First-principles data

When GaAlNP (space group Pmc2₁) is calculated with HSE06, the calculated lowest direct band-gap energy E_dir is 1.222 eV.

When Hf2BiN (space group P63/mmc) is calculated with PET-OMat-S (machine-learned potential) (remark: doubtful: it relaxed to a cell whose proportions differ from the given one's by over 8%), the incompressibility is 135 GPa.

When intermetallic In₄Pb (space group C2/m) is calculated with HSE06, the electronic DOS in a window of about ±0.4 eV centered on the Fermi energy is 0.415 states/eV per atom.

We ran PET-OMat-S (machine-learned potential) on the titanium nickel palladium germanide Ti₃Ni₂PdGe₃ (space group Amm2) and found that its Hill shear modulus is 67.28 GPa, its Hill-averaged Young's modulus is 175.9 GPa, its highest Γ-point phonon frequency of the simulation cell is 282.9 cm-1, its excess enthalpy over a mechanical mixture of P6̄2m TiPdGe and P6̄2m TiNiGe is 0.534 meV/atom, its ν_VRH is 0.307 and its speed of sound (longitudinal, polycrystalline) is 5.722 km s⁻¹.

We ran HSE06 on KLi₂AsS₄ (space group I4̄2m) and found that its calculated band-gap energy is 3.04 eV.

We ran rVV10 on Sn3PtS3Se5 (space group P3m1) and found that its heat of formation is -0.36 eV per atom.

When Zn₄Pb₂Se₄TeS (space group Cm) is calculated with HSE06 (remark: doubtful), the directional harmonic mean hole mass ⟨1/mh*⟩⁻¹ is 1.916 m0.

We ran HSE06 on intermetallic SrCuPb (space group P6₃/mmc) (remark: doubtful: it relaxed to a cell whose proportions differ from the given one's by over 8%; without LO-TO splitting) and found that its maximum zone-center phonon frequency (no LO-TO splitting) is 163 cm-1.

When CoRh2Au (space group I-4m2) is calculated with SCAN, the electronic DOS in a window of about ±0.2 eV centered on the Fermi energy is 0.824 states/eV per atom, the ⟨vF⟩ is 3.431 10⁵ m/s, the spin polarization around the Fermi energy is -54.46 % and the largest atomic spin magnetic moment is 2.234 μB.

When the strontium ruthenium silicide SrRuSi₃ (space group I4mm) is calculated with r2SCAN, the ρλ along the c-axis is 20.22 10⁻¹⁶ Ω m².

We ran r2SCAN on C15 LaCo2 (space group Fd-3m) and found that its frequency of the lowest Γ-point optical mode (negative values denote imaginary frequencies) is 97.67 cm-1.

When aluminum antimonate (AlSbO₄) (space group Cmcm) is calculated with SCAN0, the calculated lowest direct band-gap energy E_dir is 4.311 eV.